Simulation summary

DFT (r2SCAN) gives ordered TiSn$_{0.125}$Si$_{1.875}$O$_6$ in P1, No. 1 a formation energy of -3.03 eV per atom. DFT (r2SCAN) gives AlAsS$_4$ in P-42c, No. 112 a mass per unit volume of 2.40 g/cm³, an energy relative to competing phases of 67 meV per atom and an E$_{coh}$ of 3.57 eV per atom. hybrid DFT (HSE06) predicts that C2H6ON2 in P21/c has a calculated band gap of 6.65 eV. DFT (r2SCAN) predicts that the scandium zirconium nickel silicide Sc$_2$ZrNi$_4$Si$_4$ in Immm, No. 71 has a shear modulus G of 110 GPa and a Young's modulus E of 268 GPa. hybrid DFT (HSE06) predicts that indium monoiodide (InI) in Cmcm, No. 63 has a calculated band gap of 1.62 eV. hybrid DFT (HSE06) predicts that lithium gallium ditelluride (LiGaTe$_2$) in Pna2$_1$, No. 33 has a calculated lowest direct bandgap of 2.64 eV and a calculated band-gap energy (incl. SOC) of 2.09 eV. When LiGaTe2 (chalcopyrite, I-42d) is measured, the band gap is 2.31 eV. DFT (r2SCAN) predicts that the Ti-Ta-Re-Pd compound Ti$_3$Ta$_2$Re$_4$Pd in P4/mmm, No. 123 has a shear modulus G of 111 GPa and a Young's modulus E of 288 GPa. DFT (r2SCAN) predicts that the magnesium tin vanadium oxide Mg$_5$SnV$_{12}$O$_{36}$ in C2/m, No. 12 (without spin polarization) has a mass per unit volume of 3.88 g/cm³ and an E$_{coh}$ of 5.74 eV per atom. DFT (r2SCAN) predicts that the promethium boride PmB$_4$ in P4/mbm, No. 127 has a K$_0$ of 182 GPa. hybrid DFT (HSE06) gives NdAsO3 in Pnma (remark: 4f levels left out) a calculated lowest direct bandgap of 4.06 eV. DFT (r2SCAN) predicts that the (111) face of thallium tungsten oxide Tl$_2$WO$_6$ in Aea2, No. 41 has a surface formation energy of 0.50 J m⁻². DFT (r2SCAN) gives FeBe2 in Fd-3m a mass per unit volume of 4.72 g/cm³, an energy relative to competing phases of 6 meV per atom, an E$_{coh}$ of 4.32 eV per atom and a D(E$_F$) of 0.32 per eV per atom. In the lab, FeBe2 (P63/mmc) shows a density of 4.632 g/cm³ (X-ray density). r²SCAN+rVV10 predicts that the (11-21) face of magnesium gold telluride MgAuTe$_2$ in P-3m1, No. 164 (remark: perhaps lowered by a distortion) has a surface formation energy of 0.24 J m⁻². hybrid DFT (HSE06) gives Ca2TiO4 in Fd-3m a calculated lowest direct bandgap of 5.85 eV. DFT (r2SCAN) gives the Y-Pd compound YPd$_2$ in Fd-3m, No. 227 (elements: metals) a ΔE for the lowest-energy site swap of two unlike atoms of 0.66 eV. r²SCAN+rVV10 predicts that the (211) surface of Rh2Pd2ZnIn3 in Pn-3m has a surface formation energy of 1.51 J m⁻².